- BP (space group F-43m) doped with 6.7×10²⁰ cm⁻³ Be occupying 1.56% of the B sublattice, periodically repeated neutral dopants, lattice constants fixed at the undoped r2SCAN values: r2SCAN (remark: not checked against measurements) mean linear lattice strain if the cell were freed 0.127 %, linear lattice strain per dopant density 1.90 Å³, computed change in the band gap from the dopants' lattice strain alone 0.005 eV
- nitrogen-doped 2H-WSe₂ (P63/mmc) at a doping level of 3.2×10²⁰ atoms/cm³ (1% Se-site substitution), bulk layered phase, periodic dopants (q = 0), cell fixed to the undoped r2SCAN+rVV10 lattice: r2SCAN+rVV10 (remark: not checked against measurements) mean linear lattice strain if the cell were freed -0.089 %, lattice strain along c if the cell were freed -0.079 %, lattice strain perpendicular to c if the cell were freed -0.094 %, linear lattice strain per dopant density -2.77 Å³, computed change in the band gap from the dopants' lattice strain alone -0.003 eV
- SnO2 (P42/mnm) with Te on 4.17% of the Sn sites (1.1×10²¹ cm⁻³), periodic array of neutral dopants, at the undoped r2SCAN lattice: r2SCAN (remark: not checked against measurements) mean linear lattice strain if the cell were freed 0.260 %, lattice strain along c if the cell were freed 0.353 %, lattice strain perpendicular to c if the cell were freed 0.214 %, linear lattice strain per dopant density 2.26 Å³, computed change in the band gap from the dopants' lattice strain alone -0.094 eV
- β-Ga2O3 (C2/m) with Mn on 4.17% of the Ga sites (1.6×10²¹ cm⁻³), periodic array of neutral dopants, site beside 6 O, at the undoped r2SCAN lattice, site symmetry m: r2SCAN (remark: not checked against measurements; another form is close in energy, and other methods may prefer it) mean linear lattice strain if the cell were freed 0.062 %, lattice strain along a if the cell were freed -0.406 %, lattice strain along b if the cell were freed 0.363 %, lattice strain normal to a and b if the cell were freed 0.228 %, linear lattice strain per dopant density 0.39 Å³, computed change in the band gap from the dopants' lattice strain alone -0.013 eV
- CdTe (space group F-43m) doped with 2.3×10²⁰ cm⁻³ Na occupying 1.56% of the Cd sublattice, periodic neutral dopants, pristine r2SCAN+rVV10 cell: r2SCAN (remark: not checked against measurements) mean linear lattice strain if the cell were freed 0.043 %, linear lattice strain per dopant density 1.89 Å³, computed change in the band gap from the dopants' lattice strain alone -0.004 eV